{"compound": "TiSnSe4", "space_group": "Imma", "system": "(110) surface, 10.4 Å film", "method": "DFT (PBE)", "remark": "doubtful: it includes the strain energy of another functional's geometry", "surface formation energy [J/m²]": 0.15}
{"compound": "ordered Zr0.5Ti0.5N", "space_group": "No. 59", "system": "neutral vacancy on the N sublattice (next to 2 Ti and 4 Zr), supercell size: 32 atoms", "method": "DFT (PBEsol)", "electronic density of states near the Fermi level (within about 0.4 eV) [states/eV per atom]": 0.405}
{"compound": "TiSe2", "system": "neutral vacancy on the Ti sublattice in a sheet, Ti-rich limit, 36-atom supercell", "method": "r2SCAN meta-GGA", "remark": "doubtful: it includes the strain energy of another functional's geometry", "energy of formation [eV]": 6.62}
{"compound": "BaSnF6", "space_group": "No. 148", "method": "HSEsol", "calculated direct band gap [eV]": 7.205}